## monoclinic Y6AsSe5 (010) surface (C2/m, #12), 6.0 Å thick film
r²SCAN results
E_surf: 0.92 J m-2

## SrPtAl6 (P4/mmm)
r²SCAN+SOC results
electronic density of states near the Fermi level (within about 0.4 eV): 0.276 states/eV per atom

## orthorhombic CaIrPtSi2 (Cmme, #67), Ru substitutional on Ir, sublattice concentration 1/6
MS1 results
remark: doubtful: it includes the strain energy of another functional's geometry
substitution energy: 0.45 eV

## tetragonal ordered Sr0.75Ca0.25Ag2Al2 (I4mm, #107)
HSE results
formation energy from the elements: -0.22 eV atom⁻¹

## orthorhombic Ca2Ni4AlSi3 (C222, #21)
HISS results
remark: doubtful: it relaxed to a cell whose proportions differ from the given one's by over 8%
electronic density of states near the Fermi level (within about 0.4 eV): 0.390 states/eV per atom

## monoclinic Sr2CaIn2As4 (C2/m, #12)
r²SCAN results
cell volume per atom: 29.3 A^3/atom

## orthorhombic Li2CdGeS4 (Pmn2_1, #31), neutral antisite Li on the Ge sublattice, 32-atom host supercell
GGA-PBEsol results
total spin moment per cell: 1 μB
maximum local spin moment: 0.223 μB

## tetragonal Nb8Au (100) surface (I4/mmm, #139), 4.8 Å thick film
GGA-PBEsol results
E_surf: 2.88 J m-2

## hexagonal Zr3Ti3CoSe2 (P-62m, #189)
r²SCAN results
cell volume per atom: 17.3 A^3/atom

## rhombohedral Hf6TiN7 (R-3, #148), neutral N vacancy (next to 6 Hf), 28-atom host supercell
r²SCAN+SOC results
electronic density of states near the Fermi level (within about 0.4 eV): 0.343 states/eV per atom

## monoclinic CsTlTeSe2 (010) surface (C2/m, #12), 8.1 Å thick film
GGA-PBEsol results
electron affinity: 3.66 eV

## cubic Fr2NaFeCl6 (Fm-3m, #225), neutral interstitial Fe, relative to the pure elements, supercell of 30 atoms
GGA-PBEsol results
remark: doubtful: the cell isn't fully relaxed
defect formation enthalpy ΔHf: 1.45 eV

## hexagonal HfRhAs (10-10) surface (P-62m, #189), 22.9 Å thick film
r²SCAN results
vacuum work function: 3.74 eV

## tetragonal CeC2 (I4/mmm), (110) surface, 10.5 Å film
GGA-PBEsol results
vacuum work function: 2.67 eV
measured: CeC2 (I4/mmm): work function = 2.49 eV

## orthorhombic BaZnSe2 (001) surface (Pnma, #62), 15.2 Å thick film
HSE results
avg. NN distance rNN: 2.593 Å
geometric slab thickness excluding atomic radii: 14.13 Å
minimum distance between any two atoms: 2.340 Å

## orthorhombic FePd6Cu2 (Fmmm, #69)
EAM (force field) results
B0: 172 GPa

## CaHgSn (P63mc), (10-10) surface, 8.3 Å film
r²SCAN+SOC results
electronic density of states near the Fermi level (within about 0.2 eV): 0.535 states/eV per atom

## rhombohedral ScIn2CrO6 (R3, #146)
HSE results
formation energy from the elements: -2.29 eV atom⁻¹

## trigonal ordered Hf1.5Ti1.5CN2 (P3m1, #156), W substitutional on Hf (site 3 of 3), sublattice concentration 1/12
HSE results
substitution energy: 2.75 eV

## monoclinic AuSn4Sb (001) surface (C2/c, #15), 8.8 Å thick film
PET-OMAD-S (machine-learned potential) results
E_surf: 0.38 J m-2

## tetragonal Ca3Cu2O4Br2 (I4/mmm, #139), Cl substitutional on Br, 10% Cl substitution
HISS results
electronic density of states near the Fermi level (within about 0.4 eV): 0.105 states/eV per atom

## trigonal Ca2Pd6As3 (P31m, #157)
GGA-PBEsol results
electronic density of states near the Fermi level (within about 0.4 eV): 0.360 states/eV per atom

## trigonal Ti2S3 (P-31c, #163)
HSEsol results
electronic density of states near the Fermi level (within about 0.4 eV): 0.365 states/eV per atom

## hexagonal NaGaSi (11-20) surface (P6_3/mmc, #194), 8.2 Å thick film
GGA-PBEsol results
E_surf: 0.90 J m-2

## trigonal PtNi3Cu2Al4 (P3m1, #156), Ga substitutional on Al (next to 3 Al, 2 Ni and 3 Pt), sublattice concentration 1/16
HSEsol results
electronic density of states near the Fermi level (within about 0.4 eV): 0.357 states/eV per atom

## tetragonal Mg3BN3 (P4/mmm, #123), Si substitutional on B, sublattice concentration 1/8
r²SCAN results
lattice parameter a: 3.088 Å
unit-cell parameter c: 7.860 Å
mean distance between the dopant and its 2 nearest neighbours: 1.650 Å
volume change per atom: 0.427 %

## triclinic In5AlAs2P4 (P1, #1)
r²SCAN results
formation energy from the elements: -0.42 eV atom⁻¹

## AcHgO6I (P312), neutral Cu interstitial, 27-atom cell
LAK results
theoretical width of the largest electronic gap close to EF: 0.959 eV
theoretical gap between the highest occupied and lowest unoccupied levels: 0.000 eV

## monoclinic Y2Cu2O5 (010) surface (C2/m, #12), 5.8 Å thick film
HISS results
theoretical min. direct gap: 0.621 eV

## IrPTe (P21/c), (001) surface, 6.0 Å film
optPBE-vdW results
theoretical band gap: 0.00 eV

## LaGaSe2 (C2)
r²SCAN results
lattice parameter a: 6.006 Å
length of lattice vector b: 6.002 Å
unit-cell parameter c: 11.44 Å

## Ta2Nb4VN7 (P-6m2), S substituting for N (site 4 of 4), 3.57% S
r²SCAN+D3(BJ)-ATM results
theoretical gap between the highest occupied and lowest unoccupied levels: 0.000 eV